Simulation summary

When La2Pt4Si3Sb [P-4m2] is calculated with r2SCAN meta-GGA, the first-neighbor distance r(Pt–Si) is 2.43 angstrom, the first-neighbor distance r(Pt–Sb) is 2.60 angstrom and the first-neighbor distance r(La–Pt) is 3.29 angstrom. We ran r2SCAN meta-GGA on SrAgAl3 [I4mm] and found that its first-neighbor distance r(Ag–Al) is 2.65 angstrom and its first-neighbor distance r(Sr–Al) is 3.33 angstrom. We ran r2SCAN meta-GGA on Ta5Nb4Al [C2/m] and found that its first-neighbor distance r(Ta–Nb) is 2.80 angstrom, its minimum Ta–Ta interatomic distance is 2.81 angstrom and its first-neighbor distance r(Ta–Al) is 2.82 angstrom. When double perovskite Ba2CaIrO6 is calculated with r2SCAN meta-GGA, the first-neighbor distance r(Ir–O) is 1.93 angstrom, the first-neighbor distance r(Ca–O) is 2.26 angstrom and the first-neighbor distance r(Ba–O) is 2.96 angstrom. We ran r2SCAN meta-GGA on V4CoIr3 [I4/mmm] and found that its first-neighbor distance r(V–Co) is 2.60 angstrom and its first-neighbor distance r(V–Ir) is 2.60 angstrom. When Cs3Rb4KF8 [R-3m] is calculated with r2SCAN meta-GGA, the first-neighbor distance r(Rb–F) is 2.81 angstrom, the first-neighbor distance r(K–F) is 2.82 angstrom and the first-neighbor distance r(Cs–F) is 2.94 angstrom. When C10H8N4O3S [P21] is calculated with r2SCAN+rVV10, the first-neighbor distance r(O–S) is 1.44 angstrom. When K2MgI2Br2 [C2/m] is calculated with r2SCAN+rVV10, the first-neighbor distance r(Mg–Br) is 2.56 angstrom, the first-neighbor distance r(Mg–I) is 3.02 angstrom and the first-neighbor distance r(K–Br) is 3.17 angstrom. We ran r2SCAN+rVV10 on FrLi2P [Pmmn] and found that its first-neighbor distance r(Li–P) is 2.53 angstrom and its first-neighbor distance r(Fr–Li) is 3.50 angstrom. We ran r2SCAN meta-GGA on Hf3Zr [P63/mmc] and found that its minimum Hf–Hf interatomic distance is 3.14 angstrom and its first-neighbor distance r(Hf–Zr) is 3.15 angstrom. When Ba2Pd6ZnGa [C2/m] is calculated with r2SCAN meta-GGA, the first-neighbor distance r(Pd–Ga) is 2.50 angstrom, the first-neighbor distance r(Pd–Zn) is 2.55 angstrom and the first-neighbor distance r(Ba–Pd) is 3.23 angstrom. We ran r2SCAN meta-GGA on Li2YAtO6 [R-3] and found that its first-neighbor distance r(Li–O) is 1.96 angstrom, its first-neighbor distance r(At–O) is 1.99 angstrom and its first-neighbor distance r(Y–O) is 2.27 angstrom. We ran r2SCAN meta-GGA on EuPdPt [Imma] and found that its minimum Pt–Pt interatomic distance is 2.73 angstrom, its first-neighbor distance r(Pd–Pt) is 2.74 angstrom and its first-neighbor distance r(Eu–Pt) is 3.20 angstrom. When LaPd3Ga2 [P6/mmm] is calculated with r2SCAN meta-GGA, the first-neighbor distance r(Pd–Ga) is 2.58 angstrom and the first-neighbor distance r(La–Ga) is 3.25 angstrom. We ran r2SCAN meta-GGA on CaZn [Pnma] and found that its minimum Zn–Zn interatomic distance is 2.57 angstrom and its first-neighbor distance r(Ca–Zn) is 3.08 angstrom. We ran r2SCAN meta-GGA on Sc2NiIrAl4 [Amm2] and found that its first-neighbor distance r(Ni–Al) is 2.43 angstrom, its first-neighbor distance r(Ir–Al) is 2.51 angstrom, its first-neighbor distance r(Sc–Ni) is 2.64 angstrom and its first-neighbor distance r(Sc–Ir) is 2.70 angstrom.